formula; space group; case; theory; remark; principal ²⁷Al hyperfine value (smallest in size) [MHz]; principal ²⁷Al hyperfine value (middle in size) [MHz]; principal ²⁷Al hyperfine value (largest in size) [MHz]
2H-aluminum nitride; -; Hf_Al–Sc_Al pair, charge -1, spin 1, about Cs symmetry, nucleus: Al with 4 N at 1.87 to 1.92 Å, 4.63 Å from the atom with the most spin; HSE06 hybrid DFT; the isotropic part lacks core polarization; 6.05; 6.08; 7.18
α-aluminum oxide; R-3c, No. 167; point defect S_O, charge +1, spin 1/2, about C2 symmetry, nucleus: Al with 5 O at 1.77 to 2.06 Å and 1 S at 2.13 Å, 2.13 Å from the atom with the most spin, mean of 2 alike; HSE06 hybrid DFT; "this charge is never the stable one; the isotropic part lacks core polarization"; -14.0; -14.6; -14.8